Calculations on Cu2AsTe4 in P-42m, no. 111 with r2SCAN+rVV10 yield a modulus of elasticity in shear of 14.3 GPa, an E-modulus of 38.7 GPa, a Poisson's ratio of 0.35, a crystal density of 6.13 g cm⁻³, a B of 43.1 GPa and an A^U of 0.83.
Calculations on Y8CuGe5 in I-4 with r2SCAN yield a d_NN(Y–Cu) of 2.85 Å and a d_NN(Y–Ge) of 2.87 Å.
With r2SCAN+rVV10, we obtain for Pd2PtBi4 in C2/m, no. 12 a DOS at the Fermi level (SOC included) of 0.45 per eV per atom.
With r2SCAN+U, we obtain for AcFeTeO6 in P-31c, no. 163 an E_hull of 0.0 meV per atom, a crystal density of 6.56 g cm⁻³ and an energy of formation including the spin-orbit interaction of -2.208 eV/atom.
Calculations on Y12Fe6Ge in Im-3, no. 204 with r2SCAN yield a site-projected magnetic moment of Y of -0.14 μ_B, a site-projected magnetic moment of Fe of 2.24 μ_B and a site-projected magnetic moment of Ge of 0.03 μ_B.
With r2SCAN+rVV10, we obtain for Sr2ZnAsP in Cmc21, no. 36 a Zn 3d PDOS per atom integrated over occupied states of 10, a VBM-referenced center of mass of the occupied Zn 3d partial DOS of -7.01 eV, an As 4s PDOS per atom integrated over occupied states of 1.8, a VBM-referenced center of mass of the occupied As 4s partial DOS of -10.23 eV, an As 4p PDOS per atom integrated over occupied states of 4.8 and a VBM-referenced center of mass of the occupied As 4p partial DOS of -1.82 eV.
With r2SCAN, we obtain for Ni4Pd in Immm, no. 71 an E_f of 0.04 eV/atom.
With r2SCAN, we obtain for Ti8CN4 in R-3m a DOS at E_F of 0.53 per eV per atom.
With r2SCAN+rVV10, we obtain for Ba4PdAu in C2/c, no. 15 a total spin magnetic moment with spin-orbit coupling of 0.05 μB per formula unit.
With r2SCAN, we obtain for Na2In2ZrS6 in C2/m, no. 12 a mean atomic volume of 22.7 Å³ per atom.
With r2SCAN, we obtain for Sc4AuGeC in Cmcm, no. 63 an E_f of -0.77 eV/atom.
With r2SCAN, we obtain for Ca2Au3In4 in Pnma, no. 62 a Drude plasma frequency of 3.37 eV, a root-mean-square Fermi velocity of 4.95 ×10⁵ m/s, a ρλ of 23.5 ×10⁻¹⁶ Ω m², a smallest intraband plasma frequency of 2.90 eV, a maximum plasma energy ħω_p of 4.06 eV and a resistivity–mean free path product along the best axis of 16.8 ×10⁻¹⁶ Ω m².